Calculated properties

rhombohedral palladium ruthenium fluoride PdRuF6 in R-3, No. 148, -0.5% biaxial strain parallel to (0001) | r2SCAN meta-GGA (remark: doubtful: two programs disagree under PBEsol) | net magnetic moment μ 0.00 Bohr magnetons per atom
cubic Ti-Ni-Ag-Al compound TiNiAgAl in F-43m, No. 216, at 8 GPa | BEEF-vdW | min. optical phonon freq. at Γ (imag. as negative) 132.4 1/cm
monoclinic Zn4AsPN6 in Cm, No. 8 | DFT (PBEsol) | E_f -0.27 eV per atom
cubic lithium rhodium oxide LiRhO2 in Fd-3m, No. 227 | DFT (PBEsol) | min. optical phonon freq. at Γ (imag. as negative) 134.6 1/cm
triclinic ordered Si0.5Ge0.5O2 in P1, No. 1, +1% biaxial strain parallel to (100) | HSE06+BSE | binding energy of the first direct exciton 1.219 eV | lowest optically allowed excitonic transition energy 5.357 eV | index of refraction at 589 nm (excitons included) 1.699
tetragonal SrRu2SiGe in I4mm, No. 107 | PET-OMat-S (machine-learned potential) | maximum zone-centre vibrational frequency of the computational cell 376.1 1/cm | excess enthalpy over a mechanical mixture of I4/mmm SrRu2Ge2 and I4/mmm SrRu2Si2 -2.017 meV per atom
orthorhombic Ir-Cu-Ga-Al compound IrCuGaAl in Cmme, No. 67 | HSE12s+SOC | calculated energy gap 0.00 eV
trigonal vanadium tantalum phosphide VTaP2 in P-3m1, No. 164 | DFT (PBEsol) | resistivity ρ at 300 K 28.9 μΩ·cm
tetragonal lanthanum rhodium lead silicide La4Rh4PbSi3 in I4mm, No. 107, at the lattice parameters of Y4Rh4PbSi3 | r2SCAN meta-GGA (remark: without LO-TO splitting) | highest Γ-point phonon frequency 358 1/cm
SrCa3Mg6Ga2 in R3m | rMS-RPBEl | cell volume per atom 27.8 Å³ per atom
tetragonal ordered Mg0.4Zn0.6O in I-4m2, No. 119, -2% biaxial strain parallel to (001) | DFT (PBEsol) | E_strain 3.270 meV per atom | average in-plane stress (σxx + σyy)/2 (tensile > 0) -2.164 GPa
orthorhombic manganese iron nickel germanide MnFe3Ni2Ge2 in Fmmm, No. 69 | r2SCAN meta-GGA | net magnetic moment μ 1.39 Bohr magnetons per atom
hexagonal Ta-Mo-Ru-Ag compound TaMoRu3Ag3 in P-6m2, No. 187 | DFT (PBEsol) | stiffness matrix element C33 395.1 GPa | stiffness matrix element C44 79.13 GPa | Poisson's ratio νH in the Hill approximation 0.337 | polycrystalline longitudinal sound velocity 5.322 km s⁻¹ | polycrystalline shear wave velocity 2.639 km s⁻¹ | θD from elastic constants 357.4 K
trigonal ordered Sn0.125Si0.875 in P3m1, No. 156 | CHGNet 0.3.0 (machine-learned potential) | cell volume per atom 22.1 Å³ per atom
Ba2InPO6 in Fm-3m | DFT (PBEsol) (remark: without LO-TO splitting) | highest Γ-point phonon frequency 738 1/cm
rhombohedral Ta-Co-Al compound Ta2CoAl3 in R-3m, No. 166 | r2SCAN meta-GGA | unit cell dimension a 5.062 Å | lattice parameter c 11.78 Å | crystal density 9.560 g/cc | mean NN distance 2.592 Å
monoclinic Fe-Co-In-Ga compound FeCo2In3Ga in C2/m, No. 12 | DFT (PBEsol) (remark: doubtful) | E_f 0.06 eV per atom
orthorhombic SbF3 in Ama2, No. 40, at 2 GPa | G0W0+BSE (remark: doubtful: the step to a band edge, which was taken from another method's bands, may not hold here) | lowest optically allowed excitonic transition energy 5.999 eV
SnSi3O8 in Pmmm | r2SCAN meta-GGA (remark: without LO-TO splitting) | highest Γ-point phonon frequency 973 1/cm
monoclinic scandium copper silver selenide Sc2CuAgSe4 in Cm, No. 8 | DFT (PBEsol) | min. optical phonon freq. at Γ (imag. as negative) 58.73 1/cm
tetragonal Ni-Ag-In compound NiAgIn4 in P4/mmm, No. 123 | r2SCAN meta-GGA | ρph(300 K) in the ab plane 6.936 μΩ·cm | c-axis resistivity due to electron-phonon scattering at 300 K 9.682 μΩ·cm | electron-phonon mass enhancement parameter λ 0.326 | conduction-electron mean free path at 300 K 14.92 nm
trigonal Ga2AlPSb2 in P3m1, No. 156, +1.5% uniaxial deformation along [1-100], cell otherwise fixed | r²SCAN+SOC | DOS near EF (about ±0.2 eV) 0.027 states/eV per atom
tetragonal CaPtGeSi2 in I4mm, No. 107 | AM05 | calculated energy gap 0.00 eV
orthorhombic lanthanum indium selenide LaInSe2 in Pmn2_1, No. 31 | HISS | calculated energy gap 1.84 eV